First-principles data

According to r²SCAN, W₂RhPt₃ (space group C2) has a net spin moment of 0.00 μB/atom.
At the r2SCAN+rVV10 level, AuAlO2 (space group Pna21) shows a net spin moment of 0.00 μB/atom.
At the HSE06+D3 level, ZnGa₄Se₅ (space group Cmcm) shows a net spin moment of 0.00 μB/atom.
According to r²SCAN, La₂NiZnP₄ (space group I4̄2d) has a net spin moment of 0.00 μB/atom.